Calculated properties

compound & symmetry & theory & bulk modulus [GPa] \\
\hline
cubic CdNNi$_{3}$ & Pm$\bar{3}$m & GGA-PBEsol & 212 \\